Simulation summary

monoclinic Mg3Ga8 [C2/m] by r2SCAN -> C_abs/V of a small sphere in water (400–700 nm) 5.3 μm²/μm³, C_abs/V of a small sphere in water (700–1350 nm) 1.7 μm²/μm³
Ca3Zn2Al4 [C2/m] by r2SCAN -> C_abs/V of a small sphere in water (400–700 nm) 18 μm²/μm³, C_abs/V of a small sphere in water (700–1350 nm) 3.2 μm²/μm³
tetragonal Hf3TaNi12 [P4/mmm] by r2SCAN -> C_abs/V of a small sphere in water (400–700 nm) 7.6 μm²/μm³, C_abs/V of a small sphere in water (700–1350 nm) 1.7 μm²/μm³
tetragonal CeFe4Al8 [I4/mmm] by r2SCAN -> C_abs/V of a small sphere in water (400–700 nm) 13 μm²/μm³, C_abs/V of a small sphere in water (700–1350 nm) 4.4 μm²/μm³
tetragonal PtCu2Au [P4/mmm] by r2SCAN -> C_abs/V of a small sphere in water (400–700 nm) 19 μm²/μm³, C_abs/V of a small sphere in water (700–1350 nm) 4.4 μm²/μm³
tetragonal HfSiSe (hafnium silicon selenide) [P4/nmm] by r2SCAN -> C_abs/V of a small sphere in water (400–700 nm) 10 μm²/μm³, C_abs/V of a small sphere in water (700–1350 nm) 9.7 μm²/μm³
HfTi3Mn2 [P4/mmm] by r2SCAN -> C_abs/V of a small sphere in water (400–700 nm) 15 μm²/μm³, C_abs/V of a small sphere in water (700–1350 nm) 6.3 μm²/μm³
tetragonal La2Pt3CuSb4 [P-4m2] by r2SCAN -> C_abs/V of a small sphere in water (400–700 nm) 16 μm²/μm³, C_abs/V of a small sphere in water (700–1350 nm) 7.1 μm²/μm³
orthorhombic Y2ScRu [Imm2] by r2SCAN -> C_abs/V of a small sphere in water (400–700 nm) 17 μm²/μm³, C_abs/V of a small sphere in water (700–1350 nm) 6.4 μm²/μm³
Au4Zn2In [Cmcm] by r2SCAN -> C_abs/V of a small sphere in water (400–700 nm) 13 μm²/μm³, C_abs/V of a small sphere in water (700–1350 nm) 2.5 μm²/μm³
tetragonal Sr2Pd3PtZn4 [P-4m2] by r2SCAN -> C_abs/V of a small sphere in water (400–700 nm) 27 μm²/μm³, C_abs/V of a small sphere in water (700–1350 nm) 4.2 μm²/μm³
Nb6Mo5Ge [Immm] by r2SCAN -> C_abs/V of a small sphere in water (400–700 nm) 9.4 μm²/μm³, C_abs/V of a small sphere in water (700–1350 nm) 3.1 μm²/μm³
tetragonal Zr4FeCo3 [I4/mmm] by r2SCAN -> C_abs/V of a small sphere in water (400–700 nm) 11 μm²/μm³, C_abs/V of a small sphere in water (700–1350 nm) 6.9 μm²/μm³
Ir2PtB2 [I4/mmm] by r2SCAN -> C_abs/V of a small sphere in water (400–700 nm) 17 μm²/μm³, C_abs/V of a small sphere in water (700–1350 nm) 2.4 μm²/μm³
monoclinic Hf6As2S [C2/m] by r2SCAN -> C_abs/V of a small sphere in water (400–700 nm) 14 μm²/μm³, C_abs/V of a small sphere in water (700–1350 nm) 5.1 μm²/μm³
orthorhombic Ba2PtRhN2 [Pmmm] by r2SCAN -> C_abs/V of a small sphere in water (400–700 nm) 28 μm²/μm³, C_abs/V of a small sphere in water (700–1350 nm) 7.5 μm²/μm³
cubic Y3ScO [Pm-3m] by r2SCAN -> C_abs/V of a small sphere in water (400–700 nm) 24 μm²/μm³, C_abs/V of a small sphere in water (700–1350 nm) 7.4 μm²/μm³
hexagonal Ca3PtAl3Si2 [P-62m] by r2SCAN -> C_abs/V of a small sphere in water (400–700 nm) 14 μm²/μm³, C_abs/V of a small sphere in water (700–1350 nm) 3.6 μm²/μm³
tetragonal CoNiRhPt [I-4m2] by r2SCAN -> C_abs/V of a small sphere in water (400–700 nm) 11 μm²/μm³, C_abs/V of a small sphere in water (700–1350 nm) 3.3 μm²/μm³
CaPdSi [Imm2] by r2SCAN -> C_abs/V of a small sphere in water (400–700 nm) 19 μm²/μm³, C_abs/V of a small sphere in water (700–1350 nm) 7.3 μm²/μm³
orthorhombic CaPdGa3 [Cmcm] by r2SCAN -> C_abs/V of a small sphere in water (400–700 nm) 17 μm²/μm³, C_abs/V of a small sphere in water (700–1350 nm) 4.8 μm²/μm³
tetragonal Ca2Zn4Ga3Si [P-4m2] by r2SCAN -> C_abs/V of a small sphere in water (400–700 nm) 13 μm²/μm³, C_abs/V of a small sphere in water (700–1350 nm) 6.9 μm²/μm³
monoclinic ScAgGa [C2/m] by r2SCAN -> C_abs/V of a small sphere in water (400–700 nm) 19 μm²/μm³, C_abs/V of a small sphere in water (700–1350 nm) 6.6 μm²/μm³
orthorhombic Y2PO [Pmmn] by r2SCAN -> C_abs/V of a small sphere in water (400–700 nm) 11 μm²/μm³, C_abs/V of a small sphere in water (700–1350 nm) 10 μm²/μm³
monoclinic La4SiSbS2 [P2/m] by r²SCAN+rVV10 -> C_abs/V of a small sphere in water (400–700 nm) 14 μm²/μm³, C_abs/V of a small sphere in water (700–1350 nm) 8.0 μm²/μm³
tetragonal CaCo2SiB [I4mm] by r2SCAN -> C_abs/V of a small sphere in water (400–700 nm) 17 μm²/μm³, C_abs/V of a small sphere in water (700–1350 nm) 8.1 μm²/μm³
hcp scandium [P6_3/mmc] by r2SCAN -> C_abs/V of a small sphere in water (400–700 nm) 18 μm²/μm³, C_abs/V of a small sphere in water (700–1350 nm) 5.9 μm²/μm³
tetragonal Rh3Al [I4/mmm] by r2SCAN -> C_abs/V of a small sphere in water (400–700 nm) 9.8 μm²/μm³, C_abs/V of a small sphere in water (700–1350 nm) 2.7 μm²/μm³
trigonal Ba9Pb3N2 [P-3m1] by r2SCAN -> C_abs/V of a small sphere in water (400–700 nm) 16 μm²/μm³, C_abs/V of a small sphere in water (700–1350 nm) 4.5 μm²/μm³
tetragonal CaCu4P2 [P4_2/mnm] by r2SCAN -> C_abs/V of a small sphere in water (400–700 nm) 14 μm²/μm³, C_abs/V of a small sphere in water (700–1350 nm) 5.7 μm²/μm³
cubic YSc3Fe [Pm-3m] by r2SCAN -> C_abs/V of a small sphere in water (400–700 nm) 15 μm²/μm³, C_abs/V of a small sphere in water (700–1350 nm) 6.8 μm²/μm³
cubic Hf (hafnium) [Fm-3m] by r2SCAN -> C_abs/V of a small sphere in water (400–700 nm) 20 μm²/μm³, C_abs/V of a small sphere in water (700–1350 nm) 5.2 μm²/μm³